Computed values

| Compound | Space group | Theory | Remark | Result | experimental value |
|---|---|---|---|---|---|
| Ba2CaUO6 | No. 225 | DFT-r2SCAN | - | density 6.54 g/cm³; energy above competing phases 27 meV/atom; cohesive energy 6.23 eV/atom | - |
| ZrCrB4 | No. 65 | DFT-PBEsol | - | volume 9 Å³ per atom | - |
| antimony telluride iodide | No. 12 | G0W0 with spin-orbit coupling | - | computed band gap 1.3 eV | SbTeI (phase not stated): optical gap 1.25 eV (along c, E parallel to c) |
| LiCdInO3 | No. 15 | DFT-r2SCAN | - | density 6.71 g/cm³; energy above competing phases 31 meV/atom; cohesive energy 3.95 eV/atom | - |
| AgMgAuO4 | No. 74 | DFT-HSE06 | - | computed least direct gap 2.55 eV | - |
| Ga2O3 | Pbcn | DFT-r2SCAN | - | net magnetic moment 0.0 μB per atom | - |
| copper zinc tin sulphide | No. 7 | DFT-r2SCAN | - | density 4.60 g/cm³; energy above competing phases 9 meV/atom; cohesive energy 3.59 eV/atom | Cu2ZnSnS4 (tetragonal, I-4): density 4.61 g/cm³ |
| Dy2Pd4InBi | No. 123 | DFT-r2SCAN | 4f moments left out | net magnetic moment 0.0 μB per atom | - |